DFT results

[r2SCAN] PtSb2 in P-3m1, (10-10) surface, 10.4 Å film (remark: doubtful: it includes the strain energy of another functional's geometry): surface energy = 0.67 J m-2
[PET-OMat-S (machine-learned potential)] MnP-type NiGe, (100) surface plane, 10.7 Å film: surface energy = 1.63 J m-2